First-principles data

When the Ca-Rh-In compound Ca2RhIn (space group Cm) is calculated with r2SCAN+rVV10, the wavelength (dip in reflectance) is 400 nm and the reflectance (dip in reflectance) is 41 %.
When the Ta-Co-Al compound TaCo4Al3 (space group I4/mmm) is calculated with r²SCAN, the wavelength (dip in reflectance) is 560 nm and the reflectance (dip in reflectance) is 44 %.
When the Y-Pd-Sn compound YPd2Sn (space group P63/mmc) is calculated with r²SCAN, the wavelength (dip in reflectance) is 530 nm and the reflectance (dip in reflectance) is 24 %.
When the La-Ru-Zn-Ga compound LaRuZnGa2 (space group P4/mmm) is calculated with r²SCAN, the wavelength (dip in reflectance) is 630 nm and the reflectance (dip in reflectance) is 41 %.
We ran r²SCAN on the Y-Ag-Au-Al compound Y2AgAu4Al3 (space group P-4m2) and found that its wavelength (dip in reflectance) is 430 nm and its reflectance (dip in reflectance) is 35 %.
When ScCu2Zn2 (space group I4/mmm) is calculated with r²SCAN, the wavelength (dip in reflectance) is 450 nm and the reflectance (dip in reflectance) is 46 %.
We ran r²SCAN on the Mn-Ru compound Mn2Ru (space group Cmcm) and found that its wavelength (dip in reflectance) is 420 nm and its reflectance (dip in reflectance) is 55 %.
We ran r²SCAN on MgCu2-type Fe2Yb and found that its wavelength (dip in reflectance) is 650 nm and its reflectance (dip in reflectance) is 56 %.
When the Ba-Pt-Ag-Sn compound Ba2PtAg3Sn4 (space group P-4m2) is calculated with r²SCAN, the wavelength (dip in reflectance) is 530 nm and the reflectance (dip in reflectance) is 40 %.
When MgNiGe (space group Pnma) is calculated with r²SCAN, the wavelength (dip in reflectance) is 420 nm and the reflectance (dip in reflectance) is 40 %.
When SrYS2 (space group R-3m) is calculated with r²SCAN, the wavelength (dip in reflectance) is 500 nm and the reflectance (dip in reflectance) is 3 %.
When the Ba-Hg-Sn compound BaHgSn (space group P63/mmc) is calculated with r²SCAN, the wavelength (dip in reflectance) is 480 nm and the reflectance (dip in reflectance) is 37 %.